- Rh2Si (space group Pnma), (111) surface, outer planes as cut: Si/Si/Rh/Rh at depths of 0.0/0.2/0.3/0.5 Å, axes: 5.5 × 3.9 × 7.4 Å: RPBE//rev-vdW-DF2 (remark: not checked against measurements) work function 4.50 eV
- bare, unpassivated (1̄11) surface of the monoclinic polymorph of ZrO₂, Mo atom (bonded to 6 C) of intact adsorbed Mo(CO)6, coverage 0.75 per nm²: r2SCAN on r2SCAN+rVV10 geometries Bader charge of Mo (ground state) 1.42 e, Bader charge of Mo (with the core hole, counting its charge) 1.11 e, adsorbate's gain of Bader electrons with the core hole (which overstates the charge transfer) 0.16
- Et2O adsorbed on hydroxylated α-Al2O3(0001), with 15.3 bridging OH per nm², coverage 0.73 per nm², intact: r2SCAN+rVV10 deformation energy of the surface 0.03 eV, deformation energy of the adsorbate 0.07 eV, interaction energy of the deformed adsorbate and surface -0.80 eV, nonlocal dispersion term of the adsorption energy -0.33 eV
- [VO(O₂)(H₂O)₄]⁺ cation in water, distorted pentagonal bipyramidal, singlet, ligand bound by 2 O; ligand, in any protonation state: peroxide: ωB97M-V/SMD//B3LYP-D4 with no outer waters intrinsic atomic orbital charge on V 1.41 e, intrinsic atomic orbital charge on the O2 ligand -0.72 e, mean intrinsic atomic orbital charge per water ligand 0.18 e, intrinsic atomic orbital charge on the oxo ligand -0.43 e, intrinsic atomic orbital charge on the most positive H 0.448 e
- adlayer of EtCp on Si-terminated CoSi2(111), 1.12 nm² cell: rev-vdW-DF2 (remark: not checked against measurements) mean formation energy per adsorbate (0.9 per nm², against CH4(g) and H2(g)) 6.31 eV, mean formation energy per adsorbate (1.8 per nm², against CH4(g) and H2(g)) 6.40 eV, mean formation energy per adsorbate (2.7 per nm², against CH4(g) and H2(g)) 6.42 eV, mean formation energy per adsorbate (3.6 per nm², against CH4(g) and H2(g)) 6.64 eV
- CH₃Br(ads) on β-Mo₂N(001) (Mo/N-term.): detailed balance with unit sticking on rev-vdW-DF2 (remark: this method missed its lab check on binding energies) log10 of the desorption rate constant in s⁻¹ (200 °C) 6.4, log10 of the desorption rate constant in s⁻¹ (300 °C) 7.9, log10 of the desorption rate constant in s⁻¹ (400 °C) 8.8
- clean (110) facet of W, reaction MoCl5 → MoCl4* + Cl* at a full inhibitor layer of aniline (bound by aniline → C6H6N* + ½ H2; 2.0 per nm²), 1.48 nm² cell: r2SCAN+rVV10 (remark: not checked against measurements; an unconfirmed saddle; other bonds change too) transition-state energy (relative to the separated reactants) -4.89 eV, shift of the transition-state energy by the inhibitor (inhibited less uninhibited surface, each at its best site) 1.87 eV
- amorphous In-Ga-Zn oxide (In:Ga:Zn = 1:1:2), O atom (neighbours Zn at 1.90 Å (which has 3 O), Zn at 1.98 Å (4 O), Zn at 2.00 Å (4 O), In at 2.24 Å (6 O); 2.55 Å from the defect) at an O vacancy (charge +2; the missing O was bonded to 2 In and 2 Zn; nearest metals Zn at 2.1 Å, In at 2.1 Å, In at 2.5 Å, Zn at 2.7 Å and Zn at 3.3 Å): r²SCAN (remark: not checked against measurements; a learned potential made the glass; without the cell's charged background, about 0.2 eV higher per unit of positive charge; with the core hole its sign may differ) initial-state O 1s binding-energy shift (relative to its element's mean in the defect-free film) 0.50 eV, initial-state O 1s binding-energy shift (relative to the same atom without the defect) 0.66 eV
- amorphous In-Ga-Zn oxide (In:Ga:Zn = 1:3:2), Zn atom (bonded to 4 O; 3.13 Å from the defect) at interstitial H (charge -1; as a hydroxyl; nearest metals Ga at 2.4 Å, Ga at 2.4 Å, In at 2.6 Å, In at 2.6 Å and Ga at 3.0 Å): r²SCAN (remark: such values missed their lab check; a learned potential made the glass; it may ionize in a larger cell; metals trap two of the electrons, and in HSE06 such forms are almost never as stable as charge +1) quadrupole coupling C_Q of ⁶⁷Zn -29.5 MHz, field-gradient asymmetry η 0.36
- cubic rocksalt (B1) ZnO with 50% calcium substitution on the cation sublattice, stress-free, one quasi-random Zn24Ca24O48 cell: r2SCAN+rVV10 (remark: not checked against measurements) lattice constant a 4.543 Å
- monoclinic HfO2 (space group P21/c), Br on O's site, on the O site with 3 Hf neighbours at a mean 2.08 Å, net spin 0 μB at charge +1 and 1 μB at charge 0: HISS + one-dimensional multiphonon theory with HSE06 coupling (remark: from an extrapolated curve; near or past the s-wave limit, so it only shows fast capture; such values missed their lab check badly, and real capture can be far faster) direct multiphonon capture cross-section at 300 K (electron capture at charge +1) 8.5e-13 cm²
- gas-phase dissociative ionization e⁻ + HfCl(NMe2) → HfCl + NMe2⁺ + 2 e⁻: ωB97M-V//ωB97X-D3(BJ) (remark: not checked against measurements; the spin-orbit correction may lower a closed shell slightly too much; a ground state's spin is unsure; the ion is taken intact, though it has a lower isomer) thermochemical threshold energy at 0 K 12.85 eV